Simulation summary

PBE0-D3(BJ) predicts that gaseous ZrCp2(NMe2)2 has a shortest Zr-C distance, centre to ligand of 2.536 Å, a longest Zr–C distance from central atom to ligand of 2.587 Å, a Zr-N internuclear separation (center-ligand) of 2.088 Å, an IAO atomic charge at the Zr centre of 1.32 e and a Bader charge of the central Zr atom of 2.24 e.
transition-state theory on r2SCAN+rVV10 gives the reaction O-H* + Hf(MeCp)2Me2 → O-Hf(MeCp)Me2* + MeCpH (Hf(MeCp)2Me2 = dimethylbis(methylcyclopentadienyl)hafnium) at a full inhibitor layer of aniline (bound by aniline + OH* → C6H6N* + H2O; 4.2 per nm²), less one molecule per cell, on a-HfO$_2$ with a surface OH coverage of 6.7 per nm² (1.19 nm² cell, gas at 10 Pa) (remark: not checked against measurements; a surface atom is drawn up, over an unknown barrier; an unconfirmed saddle; one patch of a glass that a learned potential made; with estimated vibrations) a log10(A / s⁻¹) for the reaction from the adsorbed state at 250 °C of 11.9 and a log10 of the rate constant from the adsorbed state in s⁻¹ at 250 °C of -17.2.
r2SCAN on r2SCAN+rVV10 geometries predicts that a free-standing (-101) film of 4 cation layers cut from monoclinic (P21/c) Hf0.5Zr0.5O2 (Hf and Zr in alternate planes, bare) (remark: not checked against measurements; the film left that phase as it relaxed, and what it became depends on the search) has a surface excess energy per unit area relative to the parent crystal, averaged over both sides of 1.436 J m-2, an excess energy over the monoclinic bulk crystal (space group P21/c) of 784.8 meV per cation and an absolute vacuum-level difference between the two surfaces of 0.00 eV.
a collision-limit estimate on PBE0-D3(BJ) predicts that the gas-phase reaction GeH3(NEtMe) → GeH2(NEtMe) + H (remark: not checked against measurements) has a common logarithm of an upper bound on the high-pressure-limit rate constant in s⁻¹ at 200 °C of -18.0, a common logarithm of an upper bound on the high-pressure-limit rate constant in s⁻¹ at 300 °C of -11.9 and a common logarithm of an upper bound on the high-pressure-limit rate constant in s⁻¹ at 400 °C of -7.6.